Computed values

cubic diamond (C), Sc_C, charge 0, spin 1/2, about Cs symmetry, nucleus: C with 4 C at 1.52 to 1.55 Å, 2.23 Å from the atom with the most spin, mean of 2 alike by hybrid DFT (HSE06) => smallest-magnitude principal component of the carbon-13 HFC tensor 25.8 MHz, intermediate-magnitude principal value of the ¹³C hyperfine tensor 26.0 MHz, A(¹³C) principal value (largest in magnitude) 37.2 MHz, core contribution to A_iso(¹³C) -3.25 MHz
3C-SiC (space group F-43m), vanadium (V, which isn't a vacancy) on Si's site, 3C polytype, charge 0, spin 1/2, about D2d symmetry, nucleus: C with 4 Si at 1.88 to 1.89 Å, 4.75 Å from the atom with the most spin, mean of 4 alike by hybrid DFT (HSE06) => smallest-magnitude principal component of the carbon-13 HFC tensor -0.78 MHz, intermediate-magnitude principal value of the ¹³C hyperfine tensor -0.85 MHz, A(¹³C) principal value (largest in magnitude) -1.09 MHz, core contribution to A_iso(¹³C) 0.30 MHz
sapphire (Al2O3), (C_O + Zr_Al) complex, charge 0, spin 1/2, about C1 symmetry, nucleus: C with 3 Al at 1.92 to 2.01 Å and 1 Zr at 2.04 Å, part of the defect and with the most spin by hybrid DFT (HSE06) => smallest-magnitude principal component of the carbon-13 HFC tensor -12.1 MHz, intermediate-magnitude principal value of the ¹³C hyperfine tensor -13.3 MHz, A(¹³C) principal value (largest in magnitude) 182 MHz, core contribution to A_iso(¹³C) -74.0 MHz